First-principles data

Within HSE06 on r²SCAN geometries, an O atom (neighbours Ga at 1.84 Å (which has 4 O), Ga at 1.88 Å (3 O), In at 2.16 Å (5 O); 2.53 Å from the defect) at an O vacancy holding one H (charge 0; as H on metal; the missing O was bonded to 2 In and 1 Ga; nearest metals Ga at 1.8 Å, In at 2.2 Å, In at 2.4 Å, Ga at 3.3 Å and Zn at 3.3 Å) in amorphous InGaZnO4 with a low mass density of 4.75 g cm⁻³ (remark: not checked against measurements; a learned potential made the glass; it may ionize in a larger cell; this form is never the stable one in HSE06) is found to have an isotropic component of the ¹⁷O hyperfine tensor of -199 MHz, a ¹⁷O hyperfine principal value (smallest in magnitude) of -188 MHz, a principal ¹⁷O hyperfine coupling constant of intermediate magnitude of -190 MHz and an oxygen-17 principal hyperfine parameter A of largest magnitude of -220 MHz.

Within HSE06 on r²SCAN geometries, an O atom (neighbours Ga at 1.85 Å (which has 3 O), In at 2.11 Å (6 O), Ga at 2.14 Å (6 O), In at 2.27 Å (6 O); 3.99 Å from the defect) at an O vacancy holding one H (charge 0; as H on metal; the missing O was bonded to 1 In and 2 Ga; nearest metals Ga at 1.6 Å, Ga at 1.7 Å, In at 2.9 Å, Ga at 3.1 Å and Ga at 3.2 Å) in In-Ga-O in the amorphous phase (In:Ga at. ratio 1:2) (remark: not checked against measurements; a learned potential made the glass; this form is never the stable one in HSE06) is found to have an isotropic component of the ¹⁷O hyperfine tensor of -34.7 MHz, a ¹⁷O hyperfine principal value (smallest in magnitude) of -23.7 MHz, a principal ¹⁷O hyperfine coupling constant of intermediate magnitude of -24.0 MHz and an oxygen-17 principal hyperfine parameter A of largest magnitude of -56.4 MHz.

An O atom (neighbours Zn at 1.91 Å (which has 4 O), Zn at 1.97 Å (4 O), In at 2.15 Å (5 O), In at 2.36 Å (6 O); 2.5 Å from the defect) at an O vacancy holding one H (charge 0; as H on metal; the missing O was bonded to 1 In, 1 Ga and 2 Zn; nearest metals In at 1.7 Å, In at 2.2 Å, In at 2.3 Å, Zn at 2.9 Å and Ga at 3.4 Å) in non-crystalline In–Ga–Zn oxide with [In]:[Ga]:[Zn] = 4:2:3 was studied in HSE06 on r²SCAN geometries (remark: not checked against measurements; a learned potential made the glass; this form is never the stable one in HSE06), where its isotropic component of the ¹⁷O hyperfine tensor equals -23.7 MHz, its ¹⁷O hyperfine principal value (smallest in magnitude) equals -16.0 MHz, its principal ¹⁷O hyperfine coupling constant of intermediate magnitude equals -16.1 MHz and its oxygen-17 principal hyperfine parameter A of largest magnitude equals -39.1 MHz.

An O atom (neighbours Zn at 1.97 Å (which has 4 O), Ga at 1.99 Å (3 O), In at 2.11 Å (6 O), In at 2.43 Å (6 O); 3.01 Å from the defect) at an O vacancy (charge +1; the missing O was bonded to 3 Ga; nearest metals Ga at 1.7 Å, Ga at 2.7 Å, Ga at 3.2 Å, Zn at 3.3 Å and Zn at 3.4 Å) in amorphous In-Ga-Zn oxide (In:Ga:Zn = 1:2:1) was studied in r²SCAN (remark: not checked against measurements; a learned potential made the glass; this form is never the stable one in HSE06), where its isotropic component of the ¹⁷O hyperfine tensor equals -92.0 MHz, its ¹⁷O hyperfine principal value (smallest in magnitude) equals -83.0 MHz, its principal ¹⁷O hyperfine coupling constant of intermediate magnitude equals -84.0 MHz and its oxygen-17 principal hyperfine parameter A of largest magnitude equals -109 MHz.

Within HSE06 on r²SCAN geometries, an O atom (neighbours Ga at 1.90 Å (which has 5 O), Ga at 1.94 Å (5 O), Ga at 1.98 Å (5 O), Zn at 2.15 Å (5 O); 2.46 Å from the defect) at interstitial H (charge 0; as H on metal; nearest metals Zn at 1.8 Å, Ga at 2.6 Å, Ga at 2.7 Å, Ga at 2.9 Å and Zn at 3.1 Å) in amorphous In-Ga-Zn oxide (In:Ga:Zn = 2:3:1) (remark: a learned potential made the glass; this form is never the stable one in HSE06) is found to have an isotropic component of the ¹⁷O hyperfine tensor of -37.1 MHz, a ¹⁷O hyperfine principal value (smallest in magnitude) of -23.0 MHz, a principal ¹⁷O hyperfine coupling constant of intermediate magnitude of -23.1 MHz and an oxygen-17 principal hyperfine parameter A of largest magnitude of -65.2 MHz.

An O atom (neighbours Ga at 1.80 Å (which has 3 O), Ga at 1.82 Å (4 O), Zn at 2.08 Å (5 O); 3.03 Å from the defect) at an O vacancy (charge +1; the missing O was bonded to 2 Ga and 1 Zn; nearest metals Ga at 1.9 Å, Ga at 1.9 Å, Zn at 2.6 Å, Ga at 3.1 Å and Ga at 3.3 Å) in Ga-Zn-O in the amorphous phase (Ga:Zn at. ratio 5:1) was studied in r²SCAN (remark: not checked against measurements; a learned potential made the glass; this form is never the stable one in HSE06), where its isotropic component of the ¹⁷O hyperfine tensor equals -13.2 MHz, its ¹⁷O hyperfine principal value (smallest in magnitude) equals -0.1 MHz, its principal ¹⁷O hyperfine coupling constant of intermediate magnitude equals -0.4 MHz and its oxygen-17 principal hyperfine parameter A of largest magnitude equals -39.1 MHz.

Within HSE06 on r²SCAN geometries, an O atom (neighbours Ga at 1.83 Å (which has 4 O), Ga at 1.90 Å (4 O), Zn at 1.92 Å (3 O); 2.69 Å from the defect) at an O vacancy holding two H (charge +1; as two H on metals; the missing O was bonded to 1 Ga and 2 Zn; nearest metals Ga at 1.9 Å, Zn at 2.0 Å, Zn at 2.2 Å, Zn at 3.2 Å and Ga at 3.3 Å) in non-crystalline In–Ga–Zn oxide with [In]:[Ga]:[Zn] = 1:1:2 (remark: a learned potential made the glass; the structure isn't a minimum in HSE06; this form is never the stable one in HSE06) is found to have an isotropic component of the ¹⁷O hyperfine tensor of -5.9 MHz, a ¹⁷O hyperfine principal value (smallest in magnitude) of 7.5 MHz, a principal ¹⁷O hyperfine coupling constant of intermediate magnitude of 7.7 MHz and an oxygen-17 principal hyperfine parameter A of largest magnitude of -32.9 MHz.

An O atom (neighbours Ga at 1.85 Å (which has 2 O), Ga at 1.88 Å (5 O), Ga at 1.93 Å (5 O); 3.0 Å from the defect) at an O vacancy holding one H (charge 0; as H on metal; the missing O was bonded to 3 Ga; nearest metals Ga at 1.8 Å, Ga at 2.1 Å, Ga at 2.3 Å, Ga at 3.2 Å and Ga at 3.3 Å) in In-Ga-O in the amorphous phase (In:Ga at. ratio 1:5) was studied in LAK on r²SCAN geometries (remark: not checked against measurements; a learned potential made the glass; it may ionize in a larger cell; this form is never the stable one in HSE06), where its isotropic component of the ¹⁷O hyperfine tensor equals -75.0 MHz, its ¹⁷O hyperfine principal value (smallest in magnitude) equals -64.1 MHz, its principal ¹⁷O hyperfine coupling constant of intermediate magnitude equals -64.4 MHz and its oxygen-17 principal hyperfine parameter A of largest magnitude equals -96.6 MHz.

An O atom (neighbours Ga at 1.85 Å (which has 4 O), Ga at 1.90 Å (3 O), Zn at 1.91 Å (3 O); 2.63 Å from the defect) at an O vacancy holding one H (charge 0; as H on metal; the missing O was bonded to 1 Ga and 3 Zn; nearest metals Zn at 1.7 Å, Ga at 1.8 Å, Zn at 2.0 Å, In at 3.2 Å and Ga at 3.5 Å) in non-crystalline In–Ga–Zn oxide with [In]:[Ga]:[Zn] = 3:2:1 was studied in LAK on r²SCAN geometries (remark: not checked against measurements; a learned potential made the glass; this form is never the stable one in HSE06), where its isotropic component of the ¹⁷O hyperfine tensor equals -45.0 MHz, its ¹⁷O hyperfine principal value (smallest in magnitude) equals -33.7 MHz, its principal ¹⁷O hyperfine coupling constant of intermediate magnitude equals -33.8 MHz and its oxygen-17 principal hyperfine parameter A of largest magnitude equals -67.6 MHz.

Within HSE06 on r²SCAN geometries, an O atom (neighbours Ga at 1.84 Å (which has 4 O), Ga at 1.88 Å (3 O), Ga at 2.18 Å (5 O); 2.96 Å from the defect) at an O vacancy (charge +1; the missing O was bonded to 3 Ga; nearest metals Ga at 1.7 Å, Ga at 1.9 Å, Ga at 2.2 Å, Ga at 3.4 Å and Ga at 3.5 Å) in non-crystalline In–Ga–Zn oxide with [In]:[Ga]:[Zn] = 1:3:2 (remark: not checked against measurements; a learned potential made the glass; this form is never the stable one in HSE06) is found to have an isotropic component of the ¹⁷O hyperfine tensor of -45.2 MHz, a ¹⁷O hyperfine principal value (smallest in magnitude) of -27.0 MHz, a principal ¹⁷O hyperfine coupling constant of intermediate magnitude of -27.1 MHz and an oxygen-17 principal hyperfine parameter A of largest magnitude of -81.6 MHz.

Within HSE06 on r²SCAN geometries, an O atom (neighbours In at 2.10 Å (which has 4 O), In at 2.24 Å (6 O), In at 2.44 Å (6 O), In at 2.46 Å (6 O); 3.37 Å from the defect) at an O vacancy (charge +1; the missing O was bonded to 4 In; nearest metals In at 2.1 Å, In at 2.2 Å, In at 2.6 Å, In at 2.6 Å and In at 3.7 Å) in non-crystalline In–Ga–Zn oxide with [In]:[Ga]:[Zn] = 3:1:1 (remark: not checked against measurements; a learned potential made the glass; the structure isn't a minimum in HSE06; it may ionize in a larger cell; this form is never the stable one in HSE06) is found to have an isotropic component of the ¹⁷O hyperfine tensor of -40.3 MHz, a ¹⁷O hyperfine principal value (smallest in magnitude) of -30.3 MHz, a principal ¹⁷O hyperfine coupling constant of intermediate magnitude of -30.5 MHz and an oxygen-17 principal hyperfine parameter A of largest magnitude of -60.2 MHz.

Within LAK on r²SCAN geometries, an O atom (neighbours Zn at 2.06 Å (which has 4 O), In at 2.11 Å (5 O), In at 2.25 Å (6 O), In at 2.33 Å (6 O), Zn at 2.50 Å (5 O); H at 2.30 Å; 2.3 Å from the defect) at interstitial H (charge 0; as H on metal; nearest metals Zn at 1.7 Å, Zn at 1.8 Å, Zn at 2.8 Å, Zn at 2.9 Å and In at 2.9 Å) in amorphous In-Zn oxide (In:Zn = 1:3) (remark: a learned potential made the glass; the structure isn't a minimum in HSE06; this form is never the stable one in HSE06) is found to have an isotropic component of the ¹⁷O hyperfine tensor of -43.9 MHz, a ¹⁷O hyperfine principal value (smallest in magnitude) of -27.4 MHz, a principal ¹⁷O hyperfine coupling constant of intermediate magnitude of -27.4 MHz and an oxygen-17 principal hyperfine parameter A of largest magnitude of -76.9 MHz.

An O atom (neighbours Zn at 1.97 Å (which has 4 O), In at 2.26 Å (5 O), In at 2.26 Å (4 O), In at 2.27 Å (6 O); 3.41 Å from the defect) at an O vacancy (charge +1; the missing O was bonded to 2 In and 1 Ga; nearest metals In at 1.9 Å, Ga at 2.2 Å, In at 2.2 Å, Zn at 3.8 Å and In at 3.9 Å) in non-crystalline In–Ga–Zn oxide with [In]:[Ga]:[Zn] = 2:1:1 was studied in r²SCAN (remark: not checked against measurements; a learned potential made the glass; this form is never the stable one in HSE06), where its isotropic component of the ¹⁷O hyperfine tensor equals -26.3 MHz, its ¹⁷O hyperfine principal value (smallest in magnitude) equals -16.5 MHz, its principal ¹⁷O hyperfine coupling constant of intermediate magnitude equals -16.6 MHz and its oxygen-17 principal hyperfine parameter A of largest magnitude equals -45.8 MHz.

Within LAK on r²SCAN geometries, an O atom (neighbours Zn at 1.91 Å (which has 4 O), Zn at 2.01 Å (3 O), Zn at 2.05 Å (4 O), Zn at 2.19 Å (4 O); 3.65 Å from the defect) at an O vacancy holding one H (charge 0; as H on metal; the missing O was bonded to 2 Ga and 2 Zn; nearest metals Ga at 1.8 Å, Zn at 2.6 Å, Zn at 2.8 Å, Zn at 3.3 Å and Ga at 3.4 Å) in Ga-Zn-O in the amorphous phase (Ga:Zn at. ratio 1:2) (remark: not checked against measurements; a learned potential made the glass; this form is never the stable one in HSE06) is found to have an isotropic component of the ¹⁷O hyperfine tensor of -47.8 MHz, a ¹⁷O hyperfine principal value (smallest in magnitude) of -35.1 MHz, a principal ¹⁷O hyperfine coupling constant of intermediate magnitude of -35.3 MHz and an oxygen-17 principal hyperfine parameter A of largest magnitude of -73.0 MHz.

An O atom (neighbours Ga at 1.90 Å (which has 4 O), Ga at 1.99 Å (4 O), Ga at 2.08 Å (6 O), Ga at 2.09 Å (5 O); 2.26 Å from the defect) at an O vacancy (charge +1; the missing O was bonded to 3 Ga; nearest metals Ga at 1.7 Å, Ga at 1.9 Å, Ga at 2.0 Å, Ga at 3.1 Å and Ga at 3.4 Å) in glassy Ga2O3 was studied in LAK on r²SCAN geometries (remark: not checked against measurements; a learned potential made the glass; this form is never the stable one in HSE06), where its isotropic component of the ¹⁷O hyperfine tensor equals -148 MHz, its ¹⁷O hyperfine principal value (smallest in magnitude) equals -129 MHz, its principal ¹⁷O hyperfine coupling constant of intermediate magnitude equals -130 MHz and its oxygen-17 principal hyperfine parameter A of largest magnitude equals -185 MHz.

An O atom (neighbours In at 2.07 Å (which has 6 O), In at 2.16 Å (4 O), In at 2.28 Å (6 O), In at 2.51 Å (6 O); 3.25 Å from the defect) at an O vacancy (charge +1; the missing O was bonded to 2 In and 1 Ga; nearest metals In at 1.9 Å, In at 2.0 Å, Ga at 2.8 Å, In at 3.2 Å and In at 4.0 Å) in non-crystalline In–Ga–Zn oxide with [In]:[Ga]:[Zn] = 4:1:1 was studied in r²SCAN (remark: not checked against measurements; a learned potential made the glass; it may ionize in a larger cell; this form is never the stable one in HSE06), where its isotropic component of the ¹⁷O hyperfine tensor equals -35.5 MHz, its ¹⁷O hyperfine principal value (smallest in magnitude) equals -28.0 MHz, its principal ¹⁷O hyperfine coupling constant of intermediate magnitude equals -28.2 MHz and its oxygen-17 principal hyperfine parameter A of largest magnitude equals -50.3 MHz.

Within LAK on r²SCAN geometries, an O atom (neighbours Ga at 1.90 Å (which has 4 O), In at 2.13 Å (4 O), Ga at 2.19 Å (5 O), In at 2.37 Å (6 O); 2.39 Å from the defect) at interstitial H (charge 0; as H on metal; nearest metals In at 2.3 Å, Ga at 2.3 Å, In at 2.4 Å, Ga at 2.4 Å and Ga at 2.9 Å) in non-crystalline In–Ga–Zn oxide with [In]:[Ga]:[Zn] = 2:2:1 (remark: a learned potential made the glass; this form is never the stable one in HSE06) is found to have an isotropic component of the ¹⁷O hyperfine tensor of -24.8 MHz, a ¹⁷O hyperfine principal value (smallest in magnitude) of -10.9 MHz, a principal ¹⁷O hyperfine coupling constant of intermediate magnitude of -11.4 MHz and an oxygen-17 principal hyperfine parameter A of largest magnitude of -52.1 MHz.

An O atom (neighbours Ga at 1.87 Å (which has 3 O), Ga at 1.90 Å (5 O), Zn at 1.99 Å (5 O), Zn at 2.44 Å (4 O); 2.66 Å from the defect) at an O vacancy (charge +1; the missing O was bonded to 1 Ga and 2 Zn; nearest metals Ga at 1.5 Å, Zn at 2.1 Å, Zn at 2.2 Å, Ga at 2.9 Å and Ga at 3.2 Å) in Ga-Zn-O in the amorphous phase (Ga:Zn at. ratio 1:1) was studied in LAK on r²SCAN geometries (remark: not checked against measurements; a learned potential made the glass; this form is never the stable one in HSE06), where its isotropic component of the ¹⁷O hyperfine tensor equals -82.0 MHz, its ¹⁷O hyperfine principal value (smallest in magnitude) equals -65.0 MHz, its principal ¹⁷O hyperfine coupling constant of intermediate magnitude equals -66.0 MHz and its oxygen-17 principal hyperfine parameter A of largest magnitude equals -116 MHz.

Within HSE06 on r²SCAN geometries, an O atom (neighbours Ga at 1.88 Å (which has 3 O), Zn at 2.07 Å (4 O), Zn at 2.08 Å (4 O), In at 2.20 Å (5 O); 2.66 Å from the defect) at an O vacancy (charge +1; the missing O was bonded to 1 In, 1 Ga and 2 Zn; nearest metals Ga at 1.8 Å, In at 2.0 Å, Zn at 2.1 Å, Zn at 2.1 Å and Zn at 3.5 Å) in amorphous In-Ga-Zn oxide (In:Ga:Zn = 1:3:6) (remark: not checked against measurements; a learned potential made the glass; this form is never the stable one in HSE06) is found to have an isotropic component of the ¹⁷O hyperfine tensor of -76.6 MHz, a ¹⁷O hyperfine principal value (smallest in magnitude) of -64.6 MHz, a principal ¹⁷O hyperfine coupling constant of intermediate magnitude of -65.2 MHz and an oxygen-17 principal hyperfine parameter A of largest magnitude of -99.8 MHz.

Within HSE06 on r²SCAN geometries, an O atom (neighbours Zn at 1.95 Å (which has 4 O), Zn at 1.98 Å (4 O), Zn at 2.04 Å (5 O), In at 2.21 Å (4 O); 3.39 Å from the defect) at an O vacancy (charge +1; the missing O was bonded to 1 In, 1 Ga and 2 Zn; nearest metals Ga at 1.9 Å, In at 2.0 Å, Zn at 2.0 Å, Zn at 2.8 Å and Zn at 2.9 Å) in amorphous In-Ga-Zn oxide (In:Ga:Zn = 5:1:6) (remark: not checked against measurements; a learned potential made the glass; it may ionize in a larger cell; this form is never the stable one in HSE06) is found to have an isotropic component of the ¹⁷O hyperfine tensor of -42.6 MHz, a ¹⁷O hyperfine principal value (smallest in magnitude) of -33.6 MHz, a principal ¹⁷O hyperfine coupling constant of intermediate magnitude of -34.0 MHz and an oxygen-17 principal hyperfine parameter A of largest magnitude of -60.3 MHz.

An O atom (neighbours Zn at 1.90 Å (which has 4 O), Zn at 1.98 Å (3 O), Zn at 2.01 Å (4 O), In at 2.36 Å (6 O); 3.77 Å from the defect) at an O vacancy holding one H (charge 0; as H on metal; the missing O was bonded to 1 In and 3 Zn; nearest metals Zn at 2.0 Å, Zn at 2.2 Å, Zn at 2.3 Å, In at 2.4 Å and Zn at 2.7 Å) in In-Zn-O in the amorphous phase (In:Zn at. ratio 1:2) was studied in HSE06 on r²SCAN geometries (remark: not checked against measurements; a learned potential made the glass; it may ionize in a larger cell; this form is never the stable one in HSE06), where its isotropic component of the ¹⁷O hyperfine tensor equals -55.6 MHz, its ¹⁷O hyperfine principal value (smallest in magnitude) equals -43.4 MHz, its principal ¹⁷O hyperfine coupling constant of intermediate magnitude equals -43.7 MHz and its oxygen-17 principal hyperfine parameter A of largest magnitude equals -79.7 MHz.

An O atom (neighbours Ga at 1.86 Å (which has 5 O), Zn at 1.90 Å (4 O), Zn at 1.92 Å (3 O); 5.41 Å from the defect) at an O vacancy holding one H (charge 0; as H on metal; the missing O was bonded to 2 Ga and 1 Zn; nearest metals Zn at 1.8 Å, Ga at 1.8 Å, Ga at 2.4 Å, Ga at 3.0 Å and Ga at 3.3 Å) in amorphous Ga-Zn oxide (Ga:Zn = 2:1) was studied in HSE06 on r²SCAN geometries (remark: not checked against measurements; a learned potential made the glass; this form is never the stable one in HSE06), where its isotropic component of the ¹⁷O hyperfine tensor equals -63.6 MHz, its ¹⁷O hyperfine principal value (smallest in magnitude) equals -54.7 MHz, its principal ¹⁷O hyperfine coupling constant of intermediate magnitude equals -55.1 MHz and its oxygen-17 principal hyperfine parameter A of largest magnitude equals -81.2 MHz.